a parallel bilayer of CdI₂-type PbCl₂ in AbC AbC stacking (stacking sequence read from the bottom up, capital letters denote anions) was studied in optB86b-vdW (remark: not checked against measurements), where its interlayer distance between facing atomic planes equals 2.713 Å, its interlayer shear phonon frequency with the layers treated as rigid equals 16.6 cm⁻¹ and its wavenumber of the rigid-layer breathing mode equals 25.4 cm⁻¹.